DFT results

When Ba2ZrMoO6 [Fm-3m] is calculated with GGA-PBEsol, the unit-cell parameter a is 8.209 Å, the density is 6.697 g/cm³, the average nearest-neighbour interatomic distance is 2.192 Å, the minimum distance from Zr to its nearest neighbors is 2.103 Å and the maximum first-shell Zr–neighbour separation r_max is 2.103 Å. When stannite Cu2CdSnSe4 [I-42m] is calculated with r2SCAN meta-GGA, the unit-cell parameter a is 5.856 Å, the c is 11.47 Å, the density is 5.691 g/cm³, the average nearest-neighbour interatomic distance is 2.473 Å, the minimum distance from Sn to its nearest neighbors is 2.584 Å and the maximum first-shell Sn–neighbour separation r_max is 2.584 Å. Experiment gives it a = 5.831, c = 11.394 Å (stannite, 300 K) and a density of 5.77 g/cm³ (stannite, 298 K).